{"compound": "[Au(C10H13N2O8)(OH)]- in aqueous media", "system": "distorted square pyramidal, singlet, ligand bound by 2 amine N and 2 carboxyl O, protonated at carboxyl O; ligand, in any protonation state: ethylenediaminetetraacetate", "method": "B3LYP-D4/C-PCM with no outer waters", "shortest bond length from Au to the ligand's carboxyl O [Å]": 2.008, "longest bond length from Au to the ligand's carboxyl O [Å]": 2.035, "shortest bond length from Au to the ligand's amine N [Å]": 2.084, "longest bond length from Au to the ligand's amine N [Å]": 2.669, "bond length from Au to hydroxide [Å]": 2.001}